Computed values

Compound & Case & Functional & Remark & Result \\
\hline
the gas-phase ligand exchange Pt(CH3)3Cp + AlH3 → PtH(CH3)2Cp + AlH2(CH3) & - & ωB97X-D3(BJ) & - & reaction entropy at 298 K and 1 bar 27.4 J/(mol K) \\
amorphous InGaZnO_x (In/Ga/Zn molar ratio 1/3/2) & O atom (bonded to 2 In and 1 Zn; 3.81 Å from the defect) at interstitial H (charge -1; as a hydroxyl; nearest metals Ga at 2.5 Å, Zn at 2.5 Å, Zn at 2.6 Å, Ga at 2.7 Å and In at 2.9 Å) & LAK on r2SCAN geometries & such values missed their lab check; a learned potential made the glass; metals trap two of the electrons, and in HSE06 such forms are almost never as stable as charge +1; includes a lasting rearrangement of the glass & quadrupole coupling C_Q of ¹⁷O -3.59 MHz \\
Si & complex formed by substitutional Te and substitutional In (Te$_{\mathrm{Si}}$–In$_{\mathrm{Si}}$), charge 0, spin 1/2, about C3v symmetry, nucleus: Si with 3 Si at 2.33 to 2.34 Å and 1 Te at 2.61 Å, with the most spin, mean of 3 alike & r2SCAN on HSE06 geometries & the cell is far too small for this state; the isotropic part lacks core polarization & isotropic ²⁹Si hyperfine coupling a -18.2 MHz; axial ²⁹Si hyperfine coupling b (A∥ = a + 2b) -9.10 MHz \\
non-crystalline Ga-Zn oxide of metal composition Ga:Zn = 1:5 & Ga atom (bonded to 4 O; 2.90 Å from the defect) at an O vacancy (charge +2; the missing O was bonded to 1 Ga and 3 Zn; nearest metals Zn at 2.2 Å, Zn at 2.4 Å, Zn at 2.8 Å, Ga at 2.9 Å and Ga at 3.1 Å) & r²SCAN & such values missed their lab check; a learned potential made the glass; includes a lasting rearrangement of the glass & quadrupole coupling C_Q of ⁷¹Ga -15.4 MHz; field-gradient asymmetry η 0.55 \\